Calculated properties

KPbCl3 (No. 221) by SCAN -> energy of formation -1.61 eV/atom
ordered BaZr0.5Ti0.5O3 (No. 139) by SevenNet-l3i5 (machine-learned potential) -> energy of formation -3.16 eV/atom
LaScTa2O8 (No. 8) by r2SCAN (remark: doubtful: it includes the strain energy of another functional's geometry) -> energy of formation -3.41 eV/atom
CuZnPb2O6 (No. 146) by PBEsol+D3(BJ) (remark: doubtful: it includes the strain energy of another functional's geometry) -> energy of formation -0.90 eV/atom
cubic perovskite RbPbBr3 by LDA -> energy of formation -1.48 eV/atom
MgNiF4 (No. 65) by r2SCAN (remark: doubtful: it includes the strain energy of another functional's geometry) -> energy of formation -3.07 eV/atom
Y3Sc4InN8 (No. 6) by MACE-MPA-0 (machine-learned potential) -> energy of formation -1.55 eV/atom
Sm2Fe9Co6Al2 (No. 166) by PBE -> energy of formation -0.12 eV/atom